Calculations on an isolated sheet of Pt₄SeS₅Te₂ with PBE+D3(BJ) yield an alloy formation energy referenced to the corresponding Pt₂Se₃Te and Pt₂S₃Te sheets of 8.028 meV/atom.